OH/H<sub>2</sub>O-terminated AlN(0001) (3:1, one adsorbate on each top Al atom), surface O atom (bonded to H and Al, and to Hf of the adsorbate; donating an H bond to O; 0.1 Å above the adsorbate-free surface's top heavy atom) beside reacted Hf(NMe2)4 (turned into C8H26HfN4 (with H2 from the slab, on O)), adsorption density 1.00 nm⁻² by r²SCAN ΔSCF on r²SCAN+rVV10 geometries (remark: its lab check passed, but had no case like this; the slab has an unscreened polarization field; the surface is metastable, as it has a lower form; the slab's own field lowers the top's lines by roughly 0.55 eV against the substrate's; other products may be lower) => core-level O 1s binding energy (from the vacuum level of the adsorbate-free surface, calibrated to one measured line) 537.00 eV
a-InGaZnO (In:Ga:Zn = 3:2:1), O atom (bonded to 2 In and 1 Ga; 3.60 Å from the defect) at an O vacancy holding one H (charge +1; as H on metal; the missing O was bonded to 1 In and 2 Ga; nearest metals Ga at 1.7 Å, Ga at 2.1 Å, In at 2.5 Å, Ga at 3.0 Å and Zn at 3.6 Å) by HSE06 on r²SCAN geometries (remark: such values missed their lab check; a learned potential made the glass) => quadrupole coupling C_Q of ¹⁷O 4.71 MHz
rutile TiO2 in P42/mnm, Fe on Ti's site, net spin 5 μB at charge -1 and 4 μB at charge -2 by r²SCAN (remark: depends on the cell's size; from an extrapolated curve; such barriers missed their lab check, and real ones can be far lower) => classical capture barrier from the configuration-coordinate curves (electron capture at charge -1) 0.03 eV, Marcus capture barrier (electron capture at charge -1) 0.04 eV
amorphous In-Ga oxide (In:Ga = 2:1), O atom (bonded to 3 In and 1 Ga; 3.96 Å from the defect) at interstitial H (charge +1; as a hydroxyl; nearest metals Ga at 2.4 Å, In at 2.6 Å, Ga at 2.8 Å, Ga at 2.9 Å and In at 3.0 Å) by HSE06 on r²SCAN geometries (remark: such values missed their lab check; a learned potential made the glass; the sign means little, as η is near 1) => quadrupole coupling C_Q of ¹⁷O -2.03 MHz
shorted Hf<sub>0.5</sub>Zr<sub>0.5</sub>O<sub>2</sub>-based FeCAP (Pca21 phase, (001) orientation) with Cu(001) electrodes, 8-cation-plane slab with ordered cations, fcc Cu epitaxially strained to the slab, atomically abrupt contacts, no domain walls, zero of polarization at cubic fluorite by PBEsol on r²SCAN+rVV10 geometries (remark: the same calculation in HSE06 missed its lab check) => electron barrier (interface that the polarization points away from) 1.53 eV, electron barrier (interface that the polarization points toward) 1.85 eV, hole barrier (interface that the polarization points away from) 2.50 eV, hole barrier (interface that the polarization points toward) 2.18 eV
zinc-blende InP in F-43m, Pd on In's site, net spin 3 μB at charge 0 and 2 μB at charge -1 by HSE (remark: the spin is unsure) => mass-weighted displacement ΔQ between the charge states (0/-1) 2.71 amu^½ Å, largest displacement of an atom between the charge states (0/-1) 0.11 Å
Ni (nickel), V<sub>Ni</sub>-mediated In<sub>Ni</sub> diffusion, path: the lowest for long-range travel by GGA-PBEsol (remark: the same calculation in RPBE missed its lab check) => migration volume (positive if pressure raises the barrier) 1.7 Å³, slope of the migration barrier with tensile biaxial strain in the (111) plane (minimum over orientations) -47 meV/%, slope of the migration barrier with tensile biaxial strain in the (111) plane (maximum over orientations) -23 meV/%, slope of the migration barrier with tensile strain under uniaxial stress along [100] (minimum over orientations) -93 meV/%, slope of the migration barrier with tensile strain under uniaxial stress along [100] (maximum over orientations) 52 meV/%
interstitial O near the interface of amorphous Hf0.5Zr0.5O2 on amorphous SiO2, 4.0 Å into the amorphous Hf0.5Zr0.5O2 from interface 1, bonded to 3 Hf + 1 O at charge +2, bonded to 1 Hf + 1 Si at charge -2 by HSE (remark: one site in one model; its depth differs with its charge) => net spin moment (charge state -1) 1 μB, length of the O atom's shortest bond, to Si (charge state -1) 1.581 Å, intrinsic atomic orbital (IAO) charge of the O atom (charge state -1) -0.86 e, largest Hirshfeld spin of one atom, on O (charge state -1) 0.59 μB
zircon (ZrSiO<sub>4</sub>), N<sub>i</sub> defect, optimal growth conditions for doping, N at -1.03 eV on a chemical-potential scale where the pure element is 0 by r²SCAN with HSE06 band edges (remark: a lower state may be missing; an unsure finite-size correction; not checked against measurements) => formation energy with Fermi level at valence band top (charge +5) -0.67 eV, formation energy with Fermi level at valence band top (charge +4) -0.38 eV
diamond(100)-(2×1) surface whose dimer atoms each carry one H, etch step (*C)2(*CH)CH + Br(g) → (*C)2(*CH)C• + HBr(g) (Br• taking H), lateral cell area of 1.01 nm² by HSE06-D3(BJ)//r²SCAN+rVV10 with a ωB97M-V cluster correction (remark: r2SCAN+rVV10 missed its lab check on barriers; no saddle was found; semilocal DFT tends to lower or remove radicals' barriers; the gas has taken charge in one state, which semilocal DFT tends to put too low) => activation barrier (from the adsorbed state) 1.32 eV
chlorine in-diffusion at Ti(0001), 1.9 × 10¹⁴ Cl atoms/cm², migration from the most favorable site no deeper than 2.15 Å to the most favorable one 2.15–4.3 Å deep by r²SCAN+rVV10 on rescaled rev-vdW-DF2 geometries (remark: not checked against measurements; magnetic, but relaxed without spin; a whole plane shifted sideways, so it may depend on the slab's size; not the effective barrier, as the route passes a lower minimum that would trap the atom) => energy of the saddle point relative to the starting site (without zero-point energy) 1.41 eV
bare Cu2O(111), O atom (bonded to H and C, and to Cu of the surface; donating an H bond to O) of intact adsorbed EtOH, coverage 0.81 per nm² by PBEsol ΔSCF on r²SCAN+rVV10 geometries (remark: not checked against measurements; another termination may be more stable; the surface is metastable, as it has a lower form; includes a rearrangement of the slab) => core-level O 1s binding-energy shift (relative to O bonded to H and C in gaseous EtOH) -0.09 eV
gaseous ScO(OH), name: hydroxooxoscandium by binary-encounter-Bethe (BEB) theory on G0W0 levels//ωB97X-D3(BJ) (remark: not checked against measurements) => electron-impact ionization rate coefficient (Maxwellian electrons, kT = 2 eV) 3.4e-16 m³/s, electron-impact ionization rate coefficient (Maxwellian electrons, kT = 3 eV) 2.5e-15 m³/s, electron-impact ionization rate coefficient (Maxwellian electrons, kT = 5 eV) 1.4e-14 m³/s, electron-impact ionization rate coefficient (Maxwellian electrons, kT = 10 eV) 6.4e-14 m³/s
gas-phase reaction W(OH)2F4 + H2O → W(OH)3F3 + HF by r²SCAN-D4//ωB97X-D3(BJ) (remark: the same calculation in ωB97M-V missed its lab check on activation energies) => activation enthalpy at 298 K (from separated reactants, singlet path) 40.1 kJ/mol
low-density a-InGaZnO<sub>4</sub> (ρ = 5.24 g/cm³), O atom (neighbours Ga at 1.81 Å (which has 4 O), Zn at 1.93 Å (4 O), Zn at 1.95 Å (4 O)), quenched, defect-free, sample ID 5, 1 eV broadening applied, energy calibrant: measured ZnO peak by LAK with a full core hole on r²SCAN geometries (remark: such values missed their lab check; a learned potential made the glass) => onset of the O K-edge absorption (where the cross-section reaches 0.25 Mb) 532.20 eV, centroid of the O K-edge absorption (over 528 to 548 eV) 538.82 eV, peak energy of the O K-edge absorption (1st of 3 peaks) 533.8 eV, peak energy of the O K-edge absorption (2nd of 3 peaks) 536.4 eV, peak energy of the O K-edge absorption (3rd of 3 peaks) 538.5 eV
individual Zn atom on an uncovered TaC(100) substrate by transition-state theory on rev-vdW-DF2 with r²SCAN+rVV10's prefactor (remark: the same calculation in r2SCAN+rVV10 missed its lab check on barriers; only a scale, as the barrier is under 3 kT) => rate per path of hopping in the easiest direction (25 °C) 3e+11 s⁻¹, rate per path of hopping in the easiest direction (100 °C) 3.9e+11 s⁻¹, rate per path of hopping in the easiest direction (250 °C) 5.1e+11 s⁻¹, rate per path of hopping in the easiest direction (400 °C) 6e+11 s⁻¹